When the reaction [C2H5O]* + HfCl4 → Cl* + [C2H5O]HfCl3 at a full inhibitor layer of ethanol (bound by EtOH → C2H5O* + ½ H2; 7.8 per nm²), less one molecule per cell, on bare TaN(100) (cubic, distorted) (cell footprint 1.54 nm², gas pressure set to 10 Pa) is calculated with transition-state theory on r2SCAN+rVV10 (remark: not checked against measurements; a higher saddle may lie on the way; an unconfirmed saddle; in the adsorbed product the ligand only bridges to the surface; its electronic state is in doubt; the ideal slab's distortion is peculiar to this cell; with estimated vibrations), the log10 of the back-reaction rate constant in s⁻¹ at 250 °C is 5.1.
When the reaction C7H18NSi* + H2O → SiMe3(NEt2) + OH* at a full inhibitor layer of (diethylamino)trimethylsilane (bound by SiMe3(NEt2) → SiC7H18N* + ½ H2; 1.9 per nm²) on clean ruthenium (0001) surface (cell footprint 1.57 nm², gas pressure set to 10 Pa) is calculated with transition-state theory on r2SCAN+rVV10 (remark: this method missed its lab check on layers' densities and losses), the log10 of the back-reaction rate constant in s⁻¹ at 250 °C is 1.8 and the log10 of the reaction probability at 250 °C is -8.0.
We ran transition-state theory on r2SCAN+rVV10 on the reaction Mo(PhEt)2 → C16H19Mo* + H* (by C-H scission; Mo(PhEt)2 = bis(ethylbenzene)molybdenum) at a full inhibitor layer of aniline (bound by aniline → C6H6N* + ½ H2; 2.7 per nm²), less one molecule per cell, on clean tungsten (110) surface (cell footprint 1.48 nm², gas pressure set to 10 Pa) (remark: not checked against measurements; with estimated vibrations) and found that its log10 of the back-reaction rate constant in s⁻¹ at 250 °C is 3.6.
When the reaction [C4H9S]* + WOCl4 → Cl* + [C4H9S]WOCl3* at a full inhibitor layer of butanethiol (bound by BuSH → C4H9S* + ½ H2; 5.6 per nm²), less one molecule per cell, on bare (100) face of TiN (cell footprint 1.78 nm², gas pressure set to 10 Pa) is calculated with transition-state theory on r2SCAN+rVV10 (remark: not checked against measurements; from a constrained structure, not a true saddle; other bonds change too; the reference layer relaxed to a lower form; the top may be a constrained point on the way into the layer; with estimated vibrations), the log10 of the back-reaction rate constant in s⁻¹ at 400 °C is 3.2.
We ran transition-state theory on r2SCAN+rVV10 on the reaction O-H* + Hf(NEtMe)4 → O-Hf(NEtMe)3* + HNEtMe (Hf(NEtMe)4 = tetrakis(ethylmethylamido)hafnium) on amorphous RuO₂ film on Ru(0001) bearing 3.8 OH/nm² (model of the native oxide on Ru) (cell footprint 1.57 nm², gas pressure set to 10 Pa) (remark: this method missed its lab check on sticking probabilities; a lower path may exist; a lower, reacted state exists; a structure isn't fully relaxed; assumes that the by-product leaves before the product settles; its electronic state is in doubt; one patch of a glass that a learned potential made; with estimated vibrations) and found that its log10 of the back-reaction rate constant in s⁻¹ at 250 °C is 7.6.
We ran transition-state theory on optB88-vdW//r2SCAN+rVV10 on the reaction Hf(NMe2)4 → C8H23HfN4* + H* (by C-H scission; Hf(NMe2)4 = tetrakis(dimethylamido)hafnium) at a full inhibitor layer of butanoic acid (bound by nPrCOOH → C4H7O2* + ½ H2; 6.1 per nm²), less one molecule per cell, on bare Cu(111) (1.48 nm² cell, gas at 10 Pa) (remark: not checked against measurements; a product has no bond to the surface, and might desorb; an unconfirmed saddle; the inhibitors move aside, over an unknown barrier; with estimated vibrations) and found that its log10 of the back-reaction rate constant in s⁻¹ at 250 °C is 3.2.
When the reaction C6H17N2Si* → CH2* + C5H15N2Si* at a full inhibitor layer of bis(dimethylamino)dimethylsilane (bound by SiMe2(NMe2)2 → SiC6H17N2* + ½ H2; 2.0 per nm²) on clean molybdenum (110) surface (slab cell with a surface area of 1.54 nm²) is calculated with transition-state theory on r2SCAN+rVV10 (remark: this method missed its lab check on layers' densities and losses; the products may lie far above their lowest places; with estimated vibrations), the log10 of the back-reaction rate constant in s⁻¹ at 250 °C is 7.2.
When the reaction Ru(tmm)(CO)3 → C7H5O3Ru* + H* (by C-H scission, and then H2O leaves to the gas; Ru(tmm)(CO)3 = tricarbonyl(trimethylenemethane)ruthenium) at a full inhibitor layer of aniline (bound by aniline + OH* → C6H6N* + H2O; 3.6 per nm²) on wurtzite CoO(0001) with 5.7 bridging OH per nm² (a model of cobalt's native oxide) (1.40 nm² cell, gas at 10 Pa) is calculated with transition-state theory on optB88-vdW//r2SCAN+rVV10 (remark: not checked against measurements; an upper limit; from a constrained structure, not a true saddle; other bonds change too; this method nearly closes the oxide's gap; with estimated vibrations), the log10 of the back-reaction rate constant in s⁻¹ at 250 °C is 8.9.
When the reaction Hf(NEtMe)4 → HfC12H32N4(H)* (in which the surface's O-H bond parts, with what it took from the surface in brackets; Hf(NEtMe)4 = tetrakis(ethylmethylamido)hafnium) at a full inhibitor layer of aniline (bound by aniline + OH* → C6H6N* + H2O; 4.2 per nm²), less one molecule per cell, on amorphous HfO₂ film surface with an areal OH density of 6.7/nm² (cell footprint 1.19 nm², gas pressure set to 10 Pa) is calculated with transition-state theory on rev-vdW-DF2//r2SCAN+rVV10 (remark: not checked against measurements; one patch of a glass that a learned potential made; with estimated vibrations), the log10 of the back-reaction rate constant in s⁻¹ at 250 °C is 9.4.
We ran transition-state theory on rev-vdW-DF2//r2SCAN+rVV10 on the reaction C6H17N2Si* → CH2* + C5H15N2Si* at a full inhibitor layer of bis(dimethylamino)dimethylsilane (bound by SiMe2(NMe2)2 → SiC6H17N2* + ½ H2; 1.2 per nm²) on clean platinum (111) surface (slab cell with a surface area of 1.67 nm²) (remark: r2SCAN+rVV10 missed its lab check on layers' densities and losses; the products may lie far above their lowest places; with estimated vibrations) and found that its log10 of the back-reaction rate constant in s⁻¹ at 250 °C is 1.8.
We ran transition-state theory on HSE06-D3(BJ)//r2SCAN+rVV10 on the reaction MoOCl4 → MoCl4* + O* on Si(100)-(2×1), with one NH2 and one H on each dimer, and every NH2 on the same side of the row (1.18 nm² cell, gas at 10 Pa) (remark: r2SCAN+rVV10 missed its lab check on sticking probabilities; with estimated vibrations) and found that its log10 of the back-reaction rate constant in s⁻¹ at 250 °C is -14.6 and its log10 of the reaction probability at 250 °C is 0.0.
When the reaction O-H* + HfCl4 → O-HfCl3* + HCl at a full inhibitor layer of pyridine (bound by pyridine → C5H4N* + H*; 2.0 per nm²) on amorphous MoO3 with 4.1 OH per nm² (a model of molybdenum's native oxide) (1.46 nm² cell, gas at 10 Pa) is calculated with transition-state theory on optB88-vdW//r2SCAN+rVV10 (remark: not checked against measurements; a structure isn't fully relaxed; from a constrained structure, not a true saddle; its electronic state is in doubt; one patch of a glass that a learned potential made; with estimated vibrations), the log10 of the back-reaction rate constant in s⁻¹ at 250 °C is 9.6.
When the reaction O-H* + MoO2(acac)2 → O-MoO2(acac)* + Hacac (MoO2(acac)2 = bis(acetylacetonato)dioxomolybdenum) on hydroxylated monoclinic ZrO2(-111), with 4.5 bridging OH per nm² (1.33 nm² cell, gas at 10 Pa) is calculated with transition-state theory on r2SCAN+rVV10 (remark: this method missed its lab check on sticking probabilities; with estimated vibrations), the log10 of the back-reaction rate constant in s⁻¹ at 250 °C is -3.3 and the log10 of the reaction probability at 250 °C is 0.0.
When the reaction RuO4 → RuO3* + O* on bare Rh(111) (0.99 nm² cell, gas at 10 Pa) is calculated with transition-state theory on rev-vdW-DF2//r2SCAN+rVV10 (remark: this method missed its lab check on sticking probabilities; a higher saddle may lie on the way; a lower path may exist; its electronic state is in doubt; r2SCAN+rVV10's magnetism here may be an artefact), the log10 of the back-reaction rate constant in s⁻¹ at 250 °C is 4.6 and the log10 of the reaction probability at 250 °C is 0.0.
When the reaction APTES → SiC9H23NO3* (in which the surface's N-Si bond parts; APTES = (3-aminopropyl)triethoxysilane) on amorphous Si3N4 with 4.3 NH2 and 4.3 NH per nm² (1.16 nm² cell, gas at 10 Pa) is calculated with transition-state theory on ωB97M-V//r2SCAN+rVV10 (remark: r2SCAN+rVV10 missed its lab check on sticking probabilities; its edge-sharing tetrahedra may be unusually reactive; one patch of a glass that a learned potential made; other bonds change too; the slab has a lower form), the log10 of the back-reaction rate constant in s⁻¹ at 250 °C is -2.4.
We ran transition-state theory on r2SCAN+rVV10 on the reaction Ru(C6H6)(chd) → C12H13Ru* + H* (by C-H scission; Ru(C6H6)(chd) = (benzene)(1,3-cyclohexadiene)ruthenium) on bare TiSi₂ (C54) (001) (cell footprint 1.57 nm², gas pressure set to 10 Pa) (remark: this method missed its lab check on sticking probabilities; a higher saddle may lie on the way; the slab has a lower form) and found that its log10 of the back-reaction rate constant in s⁻¹ at 250 °C is 9.3 and its log10 of the reaction probability at 250 °C is 0.0.
When the reaction Mo(CO)2(NO)* + H2 → Mo(CO)(NO)(H2)* + CO on amorphous WO3 with 4.1 OH per nm² (a model of tungsten's native oxide), carrying the product of O-H* + Mo(MeCp)(CO)2(NO) → O-Mo(CO)2(NO)* + MeCpH (cell footprint 1.46 nm², gas pressure set to 10 Pa) is calculated with transition-state theory on rev-vdW-DF2//r2SCAN+rVV10 (remark: not checked against measurements; an approximate top, which may be no true saddle; one patch of a glass that a learned potential made; the precursor's own reaction is doubtful), the log10 of the back-reaction rate constant in s⁻¹ at 250 °C is 13.0 and the log10 of the reaction probability at 250 °C is -12.4.
We ran transition-state theory on r2SCAN+rVV10 on the reaction O-H* + HfCl4 → O-HfCl3* + HCl on GaN(0001) with 3/4 ML OH and 1/4 ML H₂O on the top-layer Ga atoms (cell footprint 1.05 nm², gas pressure set to 10 Pa) (remark: this method missed its lab check on sticking probabilities; a lower path may exist; other bonds change too; the polar slab has an unscreened field; the slab has a lower form) and found that its log10 of the back-reaction rate constant in s⁻¹ at 250 °C is 7.7 and its log10 of the reaction probability at 250 °C is 0.0.
When the reaction Co(C5H5)* + H2 → CoH* + CpH on Cu2O(100) with 5.6 bridging OH per nm² (a model of copper's native oxide), carrying the product of O-H* + CoCp2 → O-Co(C5H5)* + CpH (1.43 nm² cell, gas at 10 Pa) is calculated with transition-state theory on HSE06-D3(BJ)//r2SCAN+rVV10 (remark: not checked against measurements; a spin crossing wasn't calculated; the precursor's own reaction is doubtful), the log10 of the back-reaction rate constant in s⁻¹ at 250 °C is 10.9 and the log10 of the reaction probability at 250 °C is -16.6.
We ran transition-state theory on ωB97M-V//r2SCAN+rVV10 on the reaction O-H* + Ru(tmm)(CO)3 → O-Ru(CO)3(tmm·H)* (Ru(tmm)(CO)3 = tricarbonyl(trimethylenemethane)ruthenium) at a full inhibitor layer of butanethiol (bound by BuSH → C4H9S* + H*; 0.7 per nm²) on dried amorphous SiO₂ surface exposing strained Si sites (free OH density 1.4 nm⁻²) (cell footprint 1.45 nm², gas pressure set to 10 Pa) (remark: not checked against measurements; from a constrained structure, not a true saddle; one patch of a glass that a learned potential made; the slab has a lower form; the true top may be higher; with estimated vibrations) and found that its log10 of the back-reaction rate constant in s⁻¹ at 250 °C is -2.1.
When the reaction O-H* + AsH3 → O-AsH2* + H2 (with that O pulled off the surface in the product's settled form, so that the unit has no bond to the surface) on amorphous Al₂O₃ film surface with an areal OH density of 7.2/nm² (cell footprint 1.11 nm², gas pressure set to 10 Pa) is calculated with transition-state theory on r2SCAN+rVV10 (remark: this method missed its lab check on sticking probabilities; a lower path may exist; a product has no bond to the surface, and might desorb; includes a surface proton's move; one patch of a glass that a learned potential made; the slab has a lower form), the log10 of the back-reaction rate constant in s⁻¹ at 250 °C is -0.1.
When the reaction MoO2Cl2 → MoO2Cl* + Cl* on hydroxylated hexagonal La2O3(0001), with 10.0 OH per nm² (1.20 nm² cell, gas at 10 Pa) is calculated with transition-state theory on HSE06-D3(BJ)//r2SCAN+rVV10 (remark: r2SCAN+rVV10 missed its lab check on sticking probabilities; a higher saddle may lie on the way; an unconfirmed saddle; other bonds change too; the product is barely a minimum; the slab has a lower form; the surface has many forms, and lower ones may exist; with estimated vibrations), the log10 of the back-reaction rate constant in s⁻¹ at 250 °C is 12.2.
We ran transition-state theory on r2SCAN+rVV10 on the reaction Hf(NMe2)4 → C8H23HfN4* + H* (by C-H scission; Hf(NMe2)4 = tetrakis(dimethylamido)hafnium) at a full inhibitor layer of butanal (bound by butanal → C4H7O* + ½ H2; 6.1 per nm²), less one molecule per cell, on bare Co(0001) (1.47 nm² cell, gas at 10 Pa) (remark: not checked against measurements; a product has no bond to the surface, and might desorb; an unconfirmed saddle; the inhibitors move aside, over an unknown barrier; the reference layer relaxed to a lower form; with estimated vibrations) and found that its log10 of the back-reaction rate constant in s⁻¹ at 250 °C is 7.3.